monoclinic SnGe₂Se₆ in C2/c
functional: HSE06 hybrid DFT
length of lattice vector a: 13.61 Å
b: 13.74 Å
c-axis length: 6.325 Å
theoretical density: 4.586 g/cm^3
average distance from each atom to its closest neighbor: 2.379 Å
cell angle beta (conventional cell): 115.4 deg

tetragonal AgBGeO₄ in I-4
functional: r2SCAN meta-GGA
length of lattice vector a: 4.878 Å
c-axis length: 7.042 Å

orthorhombic Ti₂In₃Al₃ in Pmmm
functional: r2SCAN meta-GGA
length of lattice vector a: 4.175 Å
b: 4.209 Å
c-axis length: 8.270 Å
theoretical density: 5.955 g/cm^3
average distance from each atom to its closest neighbor: 2.898 Å
average distance d_avg from In to the 12 nearest atoms: 2.965 Å

triclinic Ga₈Te₂Se₅S in P1, point defect Bi(Te) (site 2 of 2), 1 in 4
functional: r2SCAN+D3(BJ)
length of lattice vector a: 3.801 Å
b: 6.556 Å
c-axis length: 16.86 Å
average distance from the dopant site to its 3 nearest neighbors: 2.712 Å
atomic volume change ΔΩ/Ω0: -0.272 %

thortveitite-type Sc₂Ge₂O₇, point defect As(Sc), 1 in 6
functional: HSE06 hybrid DFT
length of lattice vector a: 6.660 Å
b: 8.675 Å
c-axis length: 4.895 Å
average distance from the dopant site to its 6 nearest neighbors: 2.297 Å
atomic volume change ΔΩ/Ω0: 0.975 %

tetragonal Ba₂PdAu₃Ga₄ in P-4m2
functional: r2SCAN meta-GGA
length of lattice vector a: 4.610 Å
c-axis length: 10.55 Å

monoclinic Nb₂Mo₂S₃Se₅ in Cm
functional: r2SCAN+D3(BJ)
length of lattice vector a: 15.84 Å
b: 3.332 Å
c-axis length: 11.55 Å
theoretical density: 5.972 g/cm^3
average distance from each atom to its closest neighbor: 2.481 Å
cell angle beta (conventional cell): 127.6 deg

monoclinic Ti₅Pt₅Ge₃Si₂ in Cm, point defect Pb(Si) (site 2 of 2), 1 in 6
functional: r2SCAN meta-GGA
length of lattice vector a: 7.279 Å
b: 4.202 Å
c-axis length: 17.34 Å
average distance from the dopant site to its 4 nearest neighbors: 2.717 Å
atomic volume change ΔΩ/Ω0: 1.456 %

hexagonal Rb₂Ag₂SeTe in P-6m2, point defect Pt(Ag) (next to 3 Te), 1 in 8
functional: r2SCAN meta-GGA
length of lattice vector a: 4.646 Å
c-axis length: 10.22 Å
average distance from the dopant site to its 3 nearest neighbors: 2.604 Å
atomic volume change ΔΩ/Ω0: -0.929 %

monoclinic Cr₂Ag₂SbS₆ in C2/m
functional: HSE06 hybrid DFT
length of lattice vector a: 6.295 Å
b: 10.88 Å
c-axis length: 7.641 Å
theoretical density: 4.190 g/cm^3
average distance from each atom to its closest neighbor: 2.390 Å
cell angle beta (conventional cell): 106.3 deg

chalcopyrite ZnSiP2 in I-42d, Ge substituting for Si, 1 in 8
functional: r2SCAN meta-GGA
length of lattice vector a: 5.389 Å
c-axis length: 10.49 Å
average distance from the dopant site to its 4 nearest neighbors: 2.322 Å
atomic volume change ΔΩ/Ω0: 0.631 %

delafossite LaCuO2 in R-3m
functional: GGA-PBEsol
length of lattice vector a: 3.824 Å
c-axis length: 16.76 Å
measured: a = 3.833, c = 17.092 Å (delafossite)

monoclinic CoNi₇Si₂Ge₂ in Pm
functional: r2SCAN meta-GGA
length of lattice vector a: 5.061 Å
b: 3.700 Å
c-axis length: 7.100 Å

tetragonal Ga₂Se₃ in I4₁md
functional: HSE06 hybrid DFT
length of lattice vector a: 7.138 Å
c-axis length: 11.20 Å

monoclinic In₄Ga₃AlP₈ in Pm
functional: r2SCAN meta-GGA
length of lattice vector a: 6.946 Å
b: 4.002 Å
c-axis length: 13.21 Å

half-Heusler MgCuSb in F-43m
functional: r2SCAN meta-GGA
length of lattice vector a: 6.186 Å
measured: a = 6.15 Å

trigonal CsRbCdHgSb₂ in P3m1, point defect Ga(Hg), 1 in 4
functional: r2SCAN meta-GGA
length of lattice vector a: 4.844 Å
c-axis length: 11.47 Å
average distance from the dopant site to its 3 nearest neighbors: 2.747 Å
atomic volume change ΔΩ/Ω0: -0.578 %

TiV5Sb2 in P-4m2, Si substituting for Sb, 1 in 8
functional: r2SCAN meta-GGA
length of lattice vector a: 4.937 Å
c-axis length: 4.915 Å
average distance from the dopant site to its 12 nearest neighbors: 2.657 Å
atomic volume change ΔΩ/Ω0: -1.536 %

B2 RuAl in Pm-3m, point defect Zr(Al), 1 in 16
functional: r2SCAN meta-GGA
length of lattice vector a: 3.003 Å
average distance from the dopant site to its 8 nearest neighbors: 2.669 Å
atomic volume change ΔΩ/Ω0: 2.039 %

rhombohedral Hf₃Zr₄N₇ in R3
functional: r2SCAN meta-GGA
length of lattice vector a: 8.529 Å
c-axis length: 7.910 Å

CoO2, Pd substituting for Co in a sheet, 1 in 12
functional: r2SCAN meta-GGA
length of lattice vector a: 2.815 Å
distance between the outermost atomic planes: 1.887 Å
average distance from the dopant site to its 6 nearest neighbors: 1.975 Å
ΔA_atom/A_atom: 2.822 %

monoclinic Ga₆N₅Sb in Pm
functional: r2SCAN meta-GGA
length of lattice vector a: 5.908 Å
b: 3.300 Å
c-axis length: 8.401 Å

Sn2Se3Te in Pm
functional: r2SCAN+D3(BJ)
length of lattice vector a: 6.362 Å
b: 3.908 Å
c-axis length: 6.743 Å

tetragonal SrPt₂ZnGe in I-4m2
functional: r2SCAN meta-GGA
length of lattice vector a: 4.393 Å
c-axis length: 10.35 Å
theoretical density: 10.24 g/cm^3
average distance from each atom to its closest neighbor: 2.694 Å
shortest interatomic distance d_min: 2.520 Å

monoclinic Ti₅Ru₆Zn in C2/m, point defect Mn(Ti) (site 2 of 3), 1 in 10
functional: GGA-PBEsol
length of lattice vector a: 7.415 Å
b: 12.78 Å
c-axis length: 4.285 Å
average distance from the dopant site to its 14 nearest neighbors: 2.773 Å
atomic volume change ΔΩ/Ω0: -0.911 %

CsCl-type TiCo, point defect Ag(Ti), 25% Ag
functional: r2SCAN meta-GGA
remark: doubtful
length of lattice vector a: 2.985 Å
average distance from the dopant site to its 8 nearest neighbors: 2.585 Å
atomic volume change ΔΩ/Ω0: -0.357 %

orthorhombic Fe₃Pt₄Ni in Pmma, point defect Cu(Fe) (site 2 of 3), 1 in 12
functional: r2SCAN meta-GGA
remark: doubtful: the cells may differ in a second way, such as a distortion that only some of them made, so their differences needn't come from the stated change
length of lattice vector a: 8.726 Å
b: 5.493 Å
c-axis length: 4.580 Å
average distance from the dopant site to its 12 nearest neighbors: 2.690 Å
atomic volume change ΔΩ/Ω0: 0.066 %

trigonal Pt₃Au₂ in P-3m1, point defect Ag(Au), 1 in 14
functional: r2SCAN meta-GGA
length of lattice vector a: 2.794 Å
c-axis length: 11.92 Å
average distance from the dopant site to its 12 nearest neighbors: 2.836 Å
atomic volume change ΔΩ/Ω0: -0.118 %

rutile TiO2 in P42/mnm, Br substituting for O, 1 in 32
functional: r2SCAN meta-GGA
length of lattice vector a: 4.682 Å
c-axis length: 2.972 Å
average distance from the dopant site to its 3 nearest neighbors: 2.439 Å
atomic volume change ΔΩ/Ω0: 4.279 %

orthorhombic AgCu₂PS₄ in Pmn2₁, point defect Pb(Cu), 1 in 8
functional: r2SCAN meta-GGA
length of lattice vector a: 7.603 Å
b: 6.409 Å
c-axis length: 6.390 Å
average distance from the dopant site to its 4 nearest neighbors: 2.763 Å
atomic volume change ΔΩ/Ω0: 5.289 %

triclinic In₂GaAs₂Sb in P1
functional: r2SCAN meta-GGA
length of lattice vector a: 4.321 Å
b: 8.663 Å
c-axis length: 9.678 Å

Sc2In2GaN5 in Immm
functional: r2SCAN meta-GGA
length of lattice vector a: 3.176 Å
b: 4.566 Å
c-axis length: 15.91 Å